Ta3NbS10 in P4mm by DFT (PBEsol) (remark: doubtful: it includes the strain energy of another functional's geometry) -> E_f -0.49 eV atom⁻¹
Co3NiSi8 in R-3m, #166 by LAK (remark: doubtful: it includes the strain energy of another functional's geometry) -> E_f -0.20 eV atom⁻¹
AlBNa2O6Zr in R3m, #160 by MACE-MPA-0 (machine-learned potential) -> E_f -2.63 eV atom⁻¹
ReSe8TaW2 in P-6m2, #187 by DFT-LDA (remark: doubtful: it includes the strain energy of another functional's geometry) -> E_f -0.53 eV atom⁻¹
Mg2Ni2Sn in P4/mbm, #127 by DFT (PBE) -> E_f -0.20 eV atom⁻¹
CaF6K2Zn in P4/mmm, #123 by PET-MAD-S 1.6 (machine-learned potential) -> E_f -3.27 eV atom⁻¹
N2ScY in P-1, #2 by DFT (PBE) -> E_f -1.76 eV atom⁻¹
LaNaO6Pb2 in P4/mmm, #123 by DFT (PBE) (remark: doubtful: it includes the strain energy of another functional's geometry) -> E_f -1.51 eV atom⁻¹
AlB4N4P in R3m, #160 by MACE-MPA-0 (machine-learned potential) -> E_f -0.69 eV atom⁻¹
AlIn2N5Sc2 in R3m, #160 by DFT (PBE) (remark: doubtful: it includes the strain energy of another functional's geometry) -> E_f -0.78 eV atom⁻¹
Ga3InO6 in R3, #146 by DFT (PBE) -> E_f -1.73 eV atom⁻¹
CoCuNi in Imm2, #44 by DFT (PBE) (remark: doubtful: it includes the strain energy of another functional's geometry) -> E_f 0.11 eV atom⁻¹